Compound & Space group & Method & Result \\
\hline
CaAg2O4 & No. 88 & DFT-r2SCAN & optical permittivity ε_opt 7.41; ionic contribution to the dielectric constant 4.09; index of refraction (n) 2.72; birefringence Δn 0.515; R (below Eg) 0.214; electronic polarisability 14.4 Å³ per formula unit \\
Zn(NH3)CO3 & Pna21 & r2SCAN and r2SCAN+rVV10 & optical permittivity ε_opt 2.45; ionic contribution to the dielectric constant 2.32; index of refraction (n) 1.57; birefringence Δn 0.088; R (below Eg) 0.049; electronic polarisability 7.09 Å³ per formula unit \\
PbGaO(BO3) & Pnma & DFT-HSE06 & optical permittivity ε_opt 3.89; index of refraction (n) 1.97; birefringence Δn 0.110; R (below Eg) 0.107; electronic polarisability 10.1 Å³ per formula unit \\
AgNbTeO6 & No. 163 & DFT-HSE06 & optical permittivity ε_opt 4.16; index of refraction (n) 2.04; birefringence Δn 0.320; R (below Eg) 0.117; electronic polarisability 15.1 Å³ per formula unit \\
AuSbS2 & No. 15 & r2SCAN and r2SCAN+rVV10 & optical permittivity ε_opt 7.87; ionic contribution to the dielectric constant 2.78; index of refraction (n) 2.81; birefringence Δn 0.232; R (below Eg) 0.225; electronic polarisability 16.6 Å³ per formula unit \\
zinc thioaluminate & No. 121 & DFT-r2SCAN & optical permittivity ε_opt 4.75; ionic contribution to the dielectric constant 2.72; index of refraction (n) 2.18; birefringence Δn 0.013; R (below Eg) 0.138; electronic polarisability 19.2 Å³ per formula unit \\
K3(HF)2(HSO4)(SO4) & No. 5 & DFT-r2SCAN & optical permittivity ε_opt 2.12; ionic contribution to the dielectric constant 4.12; index of refraction (n) 1.46; birefringence Δn 0.011; R (below Eg) 0.034; electronic polarisability 15.8 Å³ per formula unit \\
BaSrMg2F8 & No. 82 & DFT-HSE06 & optical permittivity ε_opt 2.02; index of refraction (n) 1.42; birefringence Δn 0.007; R (below Eg) 0.030; electronic polarisability 11.1 Å³ per formula unit \\